Calculated properties

ωB97M-V/SMD//B3LYP-D4 gives the aqueous cleavage of the Ge-Ge bond of GeH(GeH3)(SiH3)-GeH3 (a cluster model of SiGe) by HF (3 further explicit waters, etchant at 1 mol/L, direct path with no adduct) (remark: this method missed its lab check; ωB97M-V's barriers for Ge and SiGe are far above those from measured etch rates) an in vacuo electronic energy contribution to the free energy of activation at 25 °C of 156.0 kJ mol⁻¹, a ΔΔG‡_solv (continuum model, 25 °C) of -33.4 kJ mol⁻¹, a zero-point energy contribution to the Gibbs free energy of activation at 25 °C of -6.8 kJ mol⁻¹, a thermal enthalpy contribution to the Gibbs free energy of activation at 25 °C of 2.1 kJ mol⁻¹ and an entropy term (-TΔS) of the free energy barrier at 25 °C of 47.3 kJ mol⁻¹.
ωB97M-V/SMD//B3LYP-D4 gives the aqueous cleavage of the Si-Si bond of Si(OH)F-Si on an edge of a ten-atom cage cut from silicon and capped with H, as on a (100) face (a cluster model of silicon) by HF (3 further explicit waters, etchant at 1 mol/L, associative path) (remark: this method missed its lab check) an in vacuo electronic energy contribution to the free energy of activation at 25 °C of 45.8 kJ mol⁻¹, a ΔΔG‡_solv (continuum model, 25 °C) of -53.1 kJ mol⁻¹, a zero-point energy contribution to the Gibbs free energy of activation at 25 °C of 6.6 kJ mol⁻¹, a thermal enthalpy contribution to the Gibbs free energy of activation at 25 °C of 1.2 kJ mol⁻¹ and an entropy term (-TΔS) of the free energy barrier at 25 °C of 49.9 kJ mol⁻¹.
ωB97M-V/SMD//B3LYP-D4 gives the cleavage of the Sn–O bond by aqueous H2PO4⁻ in the Sn(OH)3-OSn(OH)3 cluster model of SnO2 (extra explicit waters: 3, etchant: 1 M, path: new group binds to the metal first) (remark: this method missed its lab check; the metal has fewer neighbors than in many solids, so may react far more easily than its film; the metal may hold too few waters; ωB97M-V's barriers on metals are below measured ones; forms with a further bridge, which can be much lower, were left out) an in vacuo electronic energy contribution to the free energy of activation at 25 °C of 50.1 kJ mol⁻¹, a ΔΔG‡_solv (continuum model, 25 °C) of -17.3 kJ mol⁻¹, a zero-point energy contribution to the Gibbs free energy of activation at 25 °C of 3.2 kJ mol⁻¹, a thermal enthalpy contribution to the Gibbs free energy of activation at 25 °C of -4.6 kJ mol⁻¹ and an entropy term (-TΔS) of the free energy barrier at 25 °C of 9.1 kJ mol⁻¹.
ωB97M-V/SMD//B3LYP-D4 gives the aqueous cleavage of the Si-Si bond of Si(SiH3)F2-SiH3 (a cluster model of silicon) by water (helped by F⁻) (3 further explicit waters, etchant at 1 mol/L, associative path) (remark: this method missed its lab check) an in vacuo electronic energy contribution to the free energy of activation at 25 °C of 61.4 kJ mol⁻¹, a ΔΔG‡_solv (continuum model, 25 °C) of 17.5 kJ mol⁻¹, a zero-point energy contribution to the Gibbs free energy of activation at 25 °C of -11.4 kJ mol⁻¹, a thermal enthalpy contribution to the Gibbs free energy of activation at 25 °C of -4.4 kJ mol⁻¹ and an entropy term (-TΔS) of the free energy barrier at 25 °C of 6.9 kJ mol⁻¹.
ωB97M-V/SMD//B3LYP-D4 predicts that the aqueous-phase attack of the HF2⁻ ion that cleaves the Si–N bond of Si(NHSiH3)(OH)2-NHSiH3 (a cluster representing silicon nitride) (with 3 extra explicit water molecules and 1 M etchant, via an associative route) (remark: this method missed its lab check; ωB97M-V's Si-N barriers are far below those from measured etch rates) has an in vacuo electronic energy contribution to the free energy of activation at 25 °C of -66.1 kJ mol⁻¹, a ΔΔG‡_solv (continuum model, 25 °C) of 41.8 kJ mol⁻¹, a zero-point energy contribution to the Gibbs free energy of activation at 25 °C of 20.1 kJ mol⁻¹, a thermal enthalpy contribution to the Gibbs free energy of activation at 25 °C of -3.2 kJ mol⁻¹ and an entropy term (-TΔS) of the free energy barrier at 25 °C of 61.8 kJ mol⁻¹.
ωB97M-V/SMD//B3LYP-D4 gives the hydrolytic cleavage of the Si-Si bond of SiH2(OH)-SiH2SiH3 in liquid water (cluster model for Si) (model with 3 extra explicit waters, reacting directly in pure water without forming an adduct) (remark: this method missed its lab check) an in vacuo electronic energy contribution to the free energy of activation at 25 °C of 96.0 kJ mol⁻¹, a ΔΔG‡_solv (continuum model, 25 °C) of -52.4 kJ mol⁻¹, a zero-point energy contribution to the Gibbs free energy of activation at 25 °C of 5.0 kJ mol⁻¹, a thermal enthalpy contribution to the Gibbs free energy of activation at 25 °C of -1.9 kJ mol⁻¹ and an entropy term (-TΔS) of the free energy barrier at 25 °C of 44.3 kJ mol⁻¹.
ωB97M-V/SMD//B3LYP-D4 gives the aqueous cleavage of the Si-N bond of Si(OSi(OH)3)(OH)2-NHSiH3 (a cluster model of nitride with silica on it) by F⁻ (3 further explicit waters, etchant at 1 mol/L, associative path) (remark: this method missed its lab check; ωB97M-V's Si-N barriers are far below those from measured etch rates) an in vacuo electronic energy contribution to the free energy of activation at 25 °C of -143.7 kJ mol⁻¹, a ΔΔG‡_solv (continuum model, 25 °C) of 110.8 kJ mol⁻¹, a zero-point energy contribution to the Gibbs free energy of activation at 25 °C of 15.2 kJ mol⁻¹, a thermal enthalpy contribution to the Gibbs free energy of activation at 25 °C of -12.5 kJ mol⁻¹ and an entropy term (-TΔS) of the free energy barrier at 25 °C of 85.7 kJ mol⁻¹.
ωB97M-V/SMD//B3LYP-D4 predicts that the aqueous cleavage of the Ge-Ge bond of Ge(GeH3)(SiH3)(OH)-GeH3 (a cluster model of SiGe) by HF2⁻ (3 further explicit waters, etchant at 1 mol/L, direct path with no adduct) (remark: this method missed its lab check; ωB97M-V's barriers for Ge and SiGe are far above those from measured etch rates) has an in vacuo electronic energy contribution to the free energy of activation at 25 °C of 70.9 kJ mol⁻¹, a ΔΔG‡_solv (continuum model, 25 °C) of 15.7 kJ mol⁻¹, a zero-point energy contribution to the Gibbs free energy of activation at 25 °C of -4.1 kJ mol⁻¹, a thermal enthalpy contribution to the Gibbs free energy of activation at 25 °C of 0.6 kJ mol⁻¹ and an entropy term (-TΔS) of the free energy barrier at 25 °C of 54.1 kJ mol⁻¹.
ωB97M-V/SMD//B3LYP-D4 predicts that the wet-etch step in which HF in water breaks the Ge-H bond of GeH3-H (explicit solvation by 3 extra waters, 1 molar etchant, direct channel, not via an adduct) (remark: this method missed its lab check; ωB97M-V's barriers for Ge and SiGe are far above those from measured etch rates) has an in vacuo electronic energy contribution to the free energy of activation at 25 °C of 129.8 kJ mol⁻¹, a ΔΔG‡_solv (continuum model, 25 °C) of -26.5 kJ mol⁻¹, a zero-point energy contribution to the Gibbs free energy of activation at 25 °C of -0.9 kJ mol⁻¹, a thermal enthalpy contribution to the Gibbs free energy of activation at 25 °C of -0.9 kJ mol⁻¹ and an entropy term (-TΔS) of the free energy barrier at 25 °C of 40.9 kJ mol⁻¹.
ωB97M-V/SMD//B3LYP-D4 predicts that the aqueous-phase reaction of H2F3⁻ with Si(OH)3-SiH3 (Si cluster model) that breaks the Si-Si bond (with 3 extra explicit water molecules and 1 M etchant, via an associative route) (remark: this method missed its lab check) has an in vacuo electronic energy contribution to the free energy of activation at 25 °C of -56.8 kJ mol⁻¹, a ΔΔG‡_solv (continuum model, 25 °C) of 40.6 kJ mol⁻¹, a zero-point energy contribution to the Gibbs free energy of activation at 25 °C of 11.9 kJ mol⁻¹, a thermal enthalpy contribution to the Gibbs free energy of activation at 25 °C of -1.4 kJ mol⁻¹ and an entropy term (-TΔS) of the free energy barrier at 25 °C of 56.6 kJ mol⁻¹.
ωB97M-V/SMD//B3LYP-D4 gives the aqueous cleavage of the Si-N bond of Si(OH)2-NH in the ring Si(OH)2NH(SiH2NH)2 (a cluster model of silicon nitride) by H3PO4 (3 further explicit waters, etchant at 1 mol/L, associative path) (remark: this method missed its lab check; ωB97M-V's Si-N barriers are far below those from measured etch rates) an in vacuo electronic energy contribution to the free energy of activation at 25 °C of -71.4 kJ mol⁻¹, a ΔΔG‡_solv (continuum model, 25 °C) of 23.8 kJ mol⁻¹, a zero-point energy contribution to the Gibbs free energy of activation at 25 °C of 16.5 kJ mol⁻¹, a thermal enthalpy contribution to the Gibbs free energy of activation at 25 °C of -4.8 kJ mol⁻¹ and an entropy term (-TΔS) of the free energy barrier at 25 °C of 66.3 kJ mol⁻¹.
ωB97M-V/SMD//B3LYP-D4 predicts that the aqueous-phase hydrolysis of the In-P linkage by water in the InCl2(H2O)-PH2 cluster representing InP (extra explicit H2O: 3, medium: pure water, reaction: hydrolysis) (remark: this method missed its lab check; the metal has fewer neighbors than in many solids, so may react far more easily than its film; the metal may hold too few waters; ωB97M-V's barriers on metals are below measured ones) has an in vacuo electronic energy contribution to the free energy of activation at 25 °C of 10.9 kJ mol⁻¹, a ΔΔG‡_solv (continuum model, 25 °C) of 32.0 kJ mol⁻¹, a zero-point energy contribution to the Gibbs free energy of activation at 25 °C of -5.6 kJ mol⁻¹, a thermal enthalpy contribution to the Gibbs free energy of activation at 25 °C of -2.8 kJ mol⁻¹ and an entropy term (-TΔS) of the free energy barrier at 25 °C of 51.3 kJ mol⁻¹.
ωB97M-V/SMD//B3LYP-D4 predicts that the aqueous cleavage of the Hf-N bond of Hf(NH2)3-NHHf(NH2)3 (a cluster model of a nitrogen-rich nitride of Hf) by H2O2 (keeping its O-O bond) (3 further explicit waters, etchant at 1 mol/L, a path on which the metal first binds the new group) (remark: this method missed its lab check; rough, as its top isn't a saddle; the metal has fewer neighbors than in many solids, so may react far more easily than its film; the metal may hold too few waters; ωB97M-V's barriers on metals are below measured ones; forms with a further bridge, which can be much lower, were left out) has an in vacuo electronic energy contribution to the free energy of activation at 25 °C of 71.4 kJ mol⁻¹, a ΔΔG‡_solv (continuum model, 25 °C) of -22.0 kJ mol⁻¹, a zero-point energy contribution to the Gibbs free energy of activation at 25 °C of 1.6 kJ mol⁻¹, a thermal enthalpy contribution to the Gibbs free energy of activation at 25 °C of -0.4 kJ mol⁻¹ and an entropy term (-TΔS) of the free energy barrier at 25 °C of -0.8 kJ mol⁻¹.
ωB97M-V/SMD//B3LYP-D4 predicts that the aqueous oxidation of the Ge-Si bond of GeH(SiH3)2-SiH3 (a cluster model of SiGe) by peracetic acid (3 further explicit waters, etchant at 1 mol/L, one-step oxidation) (remark: this method missed its lab check; ωB97M-V's barriers for Ge and SiGe are far above those from measured etch rates) has an in vacuo electronic energy contribution to the free energy of activation at 25 °C of 100.9 kJ mol⁻¹, a ΔΔG‡_solv (continuum model, 25 °C) of -45.6 kJ mol⁻¹, a zero-point energy contribution to the Gibbs free energy of activation at 25 °C of 1.9 kJ mol⁻¹, a thermal enthalpy contribution to the Gibbs free energy of activation at 25 °C of -0.2 kJ mol⁻¹ and an entropy term (-TΔS) of the free energy barrier at 25 °C of 54.9 kJ mol⁻¹.
ωB97M-V/SMD//B3LYP-D4 gives the aqueous cleavage of the Si-O bond of Si(OSiH3)(OH)2-OSiH3 (a cluster model of SiO2) by HCl (3 further explicit waters, etchant at 1 mol/L, its parts already together, associative path) (remark: this method missed its lab check) an in vacuo electronic energy contribution to the free energy of activation at 25 °C of -49.4 kJ mol⁻¹, a ΔΔG‡_solv (continuum model, 25 °C) of 73.0 kJ mol⁻¹, a zero-point energy contribution to the Gibbs free energy of activation at 25 °C of 8.1 kJ mol⁻¹, a thermal enthalpy contribution to the Gibbs free energy of activation at 25 °C of 1.7 kJ mol⁻¹ and an entropy term (-TΔS) of the free energy barrier at 25 °C of 52.1 kJ mol⁻¹.
ωB97M-V/SMD//B3LYP-D4 predicts that the aqueous cleavage of the Si-O bond of SiF3-OSO2OH (a cluster model of SiO2 in sulfuric acid) by OH⁻ (with 3 extra explicit water molecules and 1 M etchant, via an associative route) (remark: this method missed its lab check) has an in vacuo electronic energy contribution to the free energy of activation at 25 °C of -10.4 kJ mol⁻¹, a ΔΔG‡_solv (continuum model, 25 °C) of 34.0 kJ mol⁻¹, a zero-point energy contribution to the Gibbs free energy of activation at 25 °C of -2.2 kJ mol⁻¹, a thermal enthalpy contribution to the Gibbs free energy of activation at 25 °C of -0.7 kJ mol⁻¹ and an entropy term (-TΔS) of the free energy barrier at 25 °C of 0.5 kJ mol⁻¹.
ωB97M-V/SMD//B3LYP-D4 gives the aqueous cleavage of the Si-N bond of Si(CH2SiH3)(OH)2-NHSiH3 (a cluster model of SiCN) by HF2⁻ (3 further explicit waters, etchant at 1 mol/L, associative path) (remark: this method missed its lab check; ωB97M-V's Si-N barriers are far below those from measured etch rates) an in vacuo electronic energy contribution to the free energy of activation at 25 °C of 21.7 kJ mol⁻¹, a ΔΔG‡_solv (continuum model, 25 °C) of -31.7 kJ mol⁻¹, a zero-point energy contribution to the Gibbs free energy of activation at 25 °C of 18.5 kJ mol⁻¹, a thermal enthalpy contribution to the Gibbs free energy of activation at 25 °C of -1.4 kJ mol⁻¹ and an entropy term (-TΔS) of the free energy barrier at 25 °C of 57.1 kJ mol⁻¹.
ωB97M-V/SMD//B3LYP-D4 predicts that the aqueous cleavage of the Si-Cl bond of Si(OSiH3)2(OH)-Cl (a cluster model of SiO2 with leftover Cl) by acid hydrolysis with H3O⁺ (with 3 extra explicit water molecules and 1 M etchant, via an associative route) (remark: this method missed its lab check; probably too high, as the hydronium must stay beside the bond) has an in vacuo electronic energy contribution to the free energy of activation at 25 °C of 90.7 kJ mol⁻¹, a ΔΔG‡_solv (continuum model, 25 °C) of -98.6 kJ mol⁻¹, a zero-point energy contribution to the Gibbs free energy of activation at 25 °C of 12.9 kJ mol⁻¹, a thermal enthalpy contribution to the Gibbs free energy of activation at 25 °C of -8.1 kJ mol⁻¹ and an entropy term (-TΔS) of the free energy barrier at 25 °C of 72.6 kJ mol⁻¹.
ωB97M-V/SMD//B3LYP-D4 predicts that Si-Si bond cleavage in Si(SiH3)2(OH)-SiH3 (a cluster model of silicon) by HF in aqueous solution (no further explicit waters, etchant at 1 mol/L, direct path with no adduct) (remark: this method missed its lab check) has an in vacuo electronic energy contribution to the free energy of activation at 25 °C of 135.6 kJ mol⁻¹, a ΔΔG‡_solv (continuum model, 25 °C) of -5.9 kJ mol⁻¹, a zero-point energy contribution to the Gibbs free energy of activation at 25 °C of -1.2 kJ mol⁻¹, a thermal enthalpy contribution to the Gibbs free energy of activation at 25 °C of -3.1 kJ mol⁻¹ and an entropy term (-TΔS) of the free energy barrier at 25 °C of 35.2 kJ mol⁻¹.
ωB97M-V/SMD//B3LYP-D4 gives the aqueous oxidation of the Ge-Si bond of GeH2(SiH3)-SiH3 (a cluster model of SiGe) by H2O2 (3 further explicit waters, etchant at 1 mol/L, multistep oxidation) (remark: this method missed its lab check; ωB97M-V's barriers for Ge and SiGe are far above those from measured etch rates) an in vacuo electronic energy contribution to the free energy of activation at 25 °C of 67.7 kJ mol⁻¹, a ΔΔG‡_solv (continuum model, 25 °C) of 12.4 kJ mol⁻¹, a zero-point energy contribution to the Gibbs free energy of activation at 25 °C of -2.1 kJ mol⁻¹, a thermal enthalpy contribution to the Gibbs free energy of activation at 25 °C of -2.9 kJ mol⁻¹ and an entropy term (-TΔS) of the free energy barrier at 25 °C of 56.6 kJ mol⁻¹.
ωB97M-V/SMD//B3LYP-D4 predicts that the wet-etch step in which aqueous HF breaks the Si-N bond of SiH3-NHSiH3 (a cluster representing high-hydrogen-content nitride or polysilazane) (with 3 extra explicit water molecules and 1 M etchant, via an associative route) (remark: this method missed its lab check; ωB97M-V's Si-N barriers are far below those from measured etch rates) has an in vacuo electronic energy contribution to the free energy of activation at 25 °C of 37.1 kJ mol⁻¹, a ΔΔG‡_solv (continuum model, 25 °C) of -33.8 kJ mol⁻¹, a zero-point energy contribution to the Gibbs free energy of activation at 25 °C of 10.2 kJ mol⁻¹, a thermal enthalpy contribution to the Gibbs free energy of activation at 25 °C of 1.3 kJ mol⁻¹ and an entropy term (-TΔS) of the free energy barrier at 25 °C of 43.5 kJ mol⁻¹.
ωB97M-V/SMD//B3LYP-D4 gives the aqueous cleavage of the Si-O bond of Si(OH)3-OSO2OH (a cluster model of SiO2 in sulfuric acid) by acid hydrolysis with H3O⁺ (with 3 extra explicit water molecules and 1 M etchant, via an associative route) (remark: this method missed its lab check; probably too high, as the hydronium must stay beside the bond) an in vacuo electronic energy contribution to the free energy of activation at 25 °C of -19.7 kJ mol⁻¹, a ΔΔG‡_solv (continuum model, 25 °C) of -21.2 kJ mol⁻¹, a zero-point energy contribution to the Gibbs free energy of activation at 25 °C of 13.4 kJ mol⁻¹, a thermal enthalpy contribution to the Gibbs free energy of activation at 25 °C of -6.9 kJ mol⁻¹ and an entropy term (-TΔS) of the free energy barrier at 25 °C of 67.3 kJ mol⁻¹.
ωB97M-V/SMD//B3LYP-D4 gives the aqueous cleavage of the Si-N bond of Si(NHSiH3)2(OH)-NHSiH3 (a cluster model of silicon nitride) by HF (3 further explicit waters, etchant at 1 mol/L, associative path) (remark: this method missed its lab check; ωB97M-V's Si-N barriers are far below those from measured etch rates) an in vacuo electronic energy contribution to the free energy of activation at 25 °C of -9.8 kJ mol⁻¹, a ΔΔG‡_solv (continuum model, 25 °C) of -10.7 kJ mol⁻¹, a zero-point energy contribution to the Gibbs free energy of activation at 25 °C of 14.5 kJ mol⁻¹, a thermal enthalpy contribution to the Gibbs free energy of activation at 25 °C of 0.5 kJ mol⁻¹ and an entropy term (-TΔS) of the free energy barrier at 25 °C of 50.8 kJ mol⁻¹.
ωB97M-V/SMD//B3LYP-D4 predicts that the cleavage of the Si-N bond in Si(NHSiH3)2F-NHSiH3 (Si3N4 cluster model) by aqueous HF in the presence of H3PO4 (with 3 extra water molecules treated explicitly, 1 mol L⁻¹ preassembled etchant, via an associative pathway) (remark: this method missed its lab check; ωB97M-V's Si-N barriers are far below those from measured etch rates) has an in vacuo electronic energy contribution to the free energy of activation at 25 °C of 60.8 kJ mol⁻¹, a ΔΔG‡_solv (continuum model, 25 °C) of 32.6 kJ mol⁻¹, a zero-point energy contribution to the Gibbs free energy of activation at 25 °C of -13.9 kJ mol⁻¹, a thermal enthalpy contribution to the Gibbs free energy of activation at 25 °C of 2.6 kJ mol⁻¹ and an entropy term (-TΔS) of the free energy barrier at 25 °C of -8.5 kJ mol⁻¹.
ωB97M-V/SMD//B3LYP-D4 predicts that the aqueous cleavage of the Si-N bond of SiH3-NHSiH3 (a cluster model of hydrogen-rich nitride or polysilazane) by F⁻ (with 3 extra explicit water molecules and 1 M etchant, via an associative route) (remark: this method missed its lab check; rough, as its top isn't a saddle; ωB97M-V's Si-N barriers are far below those from measured etch rates) has an in vacuo electronic energy contribution to the free energy of activation at 25 °C of -3.3 kJ mol⁻¹, a ΔΔG‡_solv (continuum model, 25 °C) of 32.5 kJ mol⁻¹, a zero-point energy contribution to the Gibbs free energy of activation at 25 °C of -1.5 kJ mol⁻¹, a thermal enthalpy contribution to the Gibbs free energy of activation at 25 °C of 1.2 kJ mol⁻¹ and an entropy term (-TΔS) of the free energy barrier at 25 °C of 46.0 kJ mol⁻¹.
ωB97M-V/SMD//B3LYP-D4 gives the aqueous cleavage of the Si-O bond of Si(C(CH3)3)(OH)2-OSiH3 (a cluster model of a low-k film or a silane's monolayer) by F⁻ (with 3 extra explicit water molecules and 1 M etchant, via an associative route) (remark: this method missed its lab check) an in vacuo electronic energy contribution to the free energy of activation at 25 °C of -79.8 kJ mol⁻¹, a ΔΔG‡_solv (continuum model, 25 °C) of 78.8 kJ mol⁻¹, a zero-point energy contribution to the Gibbs free energy of activation at 25 °C of 18.5 kJ mol⁻¹, a thermal enthalpy contribution to the Gibbs free energy of activation at 25 °C of -6.9 kJ mol⁻¹ and an entropy term (-TΔS) of the free energy barrier at 25 °C of 72.8 kJ mol⁻¹.
ωB97M-V/SMD//B3LYP-D4 gives the aqueous reaction Si(NH2)3-OSiH3 + H2O (Si-O bond cleavage, silicon oxynitride cluster model) (associative pathway in pure water, 3 extra explicit H2O) (remark: this method missed its lab check; probably overstates the barrier, as another protonated group would leave first) an in vacuo electronic energy contribution to the free energy of activation at 25 °C of 16.4 kJ mol⁻¹, a ΔΔG‡_solv (continuum model, 25 °C) of 43.0 kJ mol⁻¹, a zero-point energy contribution to the Gibbs free energy of activation at 25 °C of 2.9 kJ mol⁻¹, a thermal enthalpy contribution to the Gibbs free energy of activation at 25 °C of -8.0 kJ mol⁻¹ and an entropy term (-TΔS) of the free energy barrier at 25 °C of 20.3 kJ mol⁻¹.
ωB97M-V/SMD//B3LYP-D4 predicts that H3PO4-mediated Si–N bond cleavage in the SiH(OH)2-NHSiH3 cluster model of SiN_x in water (with 3 extra explicit water molecules and 1 M etchant, via an associative route) (remark: this method missed its lab check; ωB97M-V's Si-N barriers are far below those from measured etch rates) has an in vacuo electronic energy contribution to the free energy of activation at 25 °C of -50.9 kJ mol⁻¹, a ΔΔG‡_solv (continuum model, 25 °C) of 18.4 kJ mol⁻¹, a zero-point energy contribution to the Gibbs free energy of activation at 25 °C of 14.1 kJ mol⁻¹, a thermal enthalpy contribution to the Gibbs free energy of activation at 25 °C of -6.4 kJ mol⁻¹ and an entropy term (-TΔS) of the free energy barrier at 25 °C of 67.6 kJ mol⁻¹.
ωB97M-V/SMD//B3LYP-D4 predicts that the oxidation of the Ge–Ge bond in the germanium cluster model GeH2(GeH3)–GeH3 by HO2⁻ in aqueous solution (one-step oxidation, [etchant] = 1 M, 3 extra explicit H2O) (remark: this method missed its lab check; probably too high, as this functional overestimates saddles with a long O-O bond; ωB97M-V's barriers for Ge and SiGe are far above those from measured etch rates) has an in vacuo electronic energy contribution to the free energy of activation at 25 °C of 3.1 kJ mol⁻¹, a ΔΔG‡_solv (continuum model, 25 °C) of 64.6 kJ mol⁻¹, a zero-point energy contribution to the Gibbs free energy of activation at 25 °C of 2.6 kJ mol⁻¹, a thermal enthalpy contribution to the Gibbs free energy of activation at 25 °C of 1.8 kJ mol⁻¹ and an entropy term (-TΔS) of the free energy barrier at 25 °C of 48.6 kJ mol⁻¹.
ωB97M-V/SMD//B3LYP-D4 gives the aqueous-phase hydrolysis of the Ge-Si linkage by water in the Ge(SiH3)F2-SiH3 cluster representing SiGe (model with 3 extra explicit waters, reacting directly in pure water without forming an adduct) (remark: this method missed its lab check; ωB97M-V's barriers for Ge and SiGe are far above those from measured etch rates) an in vacuo electronic energy contribution to the free energy of activation at 25 °C of 137.8 kJ mol⁻¹, a ΔΔG‡_solv (continuum model, 25 °C) of -12.3 kJ mol⁻¹, a zero-point energy contribution to the Gibbs free energy of activation at 25 °C of -8.3 kJ mol⁻¹, a thermal enthalpy contribution to the Gibbs free energy of activation at 25 °C of -1.7 kJ mol⁻¹ and an entropy term (-TΔS) of the free energy barrier at 25 °C of 45.4 kJ mol⁻¹.
ωB97M-V/SMD//B3LYP-D4 predicts that the aqueous cleavage of the Si-Si bond of SiH3-SiH3 (a cluster model of silicon) by HF2⁻ (3 further explicit waters, etchant at 1 mol/L, associative path) (remark: this method missed its lab check) has an in vacuo electronic energy contribution to the free energy of activation at 25 °C of 16.1 kJ mol⁻¹, a ΔΔG‡_solv (continuum model, 25 °C) of 26.2 kJ mol⁻¹, a zero-point energy contribution to the Gibbs free energy of activation at 25 °C of 4.2 kJ mol⁻¹, a thermal enthalpy contribution to the Gibbs free energy of activation at 25 °C of 2.9 kJ mol⁻¹ and an entropy term (-TΔS) of the free energy barrier at 25 °C of 39.6 kJ mol⁻¹.
ωB97M-V/SMD//B3LYP-D4 predicts that the aqueous cleavage of the Si-N bond of Si(CH3)(NH2)2-NHSiH3 (a cluster model of SiCN) by HF (3 further explicit waters, etchant at 1 mol/L, associative path) (remark: this method missed its lab check; probably overstates the barrier, as another protonated group would leave first; ωB97M-V's Si-N barriers are far below those from measured etch rates) has an in vacuo electronic energy contribution to the free energy of activation at 25 °C of 142.3 kJ mol⁻¹, a ΔΔG‡_solv (continuum model, 25 °C) of -71.0 kJ mol⁻¹, a zero-point energy contribution to the Gibbs free energy of activation at 25 °C of -3.2 kJ mol⁻¹, a thermal enthalpy contribution to the Gibbs free energy of activation at 25 °C of -0.1 kJ mol⁻¹ and an entropy term (-TΔS) of the free energy barrier at 25 °C of -1.7 kJ mol⁻¹.